Calculated properties

Formula; Space group; Method; Magnetization M [μ_B/atom]
Li3LuF6; Cmc21; r²SCAN; 0.00